Calculated properties

Compound & Method & Remark & Migration barrier in the easiest direction minus the bulk's, plus the segregation energy [eV] \\
\hline
diffusion of the pair of substitutional Ge and a vacancy on Si sites along the (114)[1-10] symmetric tilt grain boundary in C11b WSi2 & r²SCAN & not checked against measurements; may be too low, as the bulk's cell is small & -1.45 \\